Computed values

formula	space group	system	method	calculated smallest valence-to-conduction band gap at the same k-point [eV]	measured
Ba<sub>3</sub>Ca<sub>2</sub>Bi<sub>2</sub>O<sub>2</sub>	P-4m2	-	r2SCAN+D3(BJ)	0.713	-
InAl3P3Sb	Amm2	on the lattice of GaAl3P3Sb	DFT-HSE06	0.628	-
SiN2	Pa-3	-	M05	7.970	-
gurimite (Ba<sub>3</sub>V<sub>2</sub>O<sub>8</sub>)	-	under uniaxial strain of +0.75% in the [1-100] direction	DFT-HSE06	5.545	unstrained Ba3V2O8 (rhombohedral, R-3m): optical gap = 4.0 eV (fundamental absorption boundary, optical absorption)